First-principles data

## NbRu3Al2 [Cmmm], ε_[001] = +2.4%, uniaxial
GGA-PBEsol results
largest Nb–ligand distance in the first coordination shell: 2.651 Å
avg. transverse strain εT: -0.676 %

## NbW4 [Fmmm], ε_[010] = -2%, uniaxial
GGA-PBEsol results
largest Nb–ligand distance in the first coordination shell: 2.818 Å
avg. transverse strain εT: 0.640 %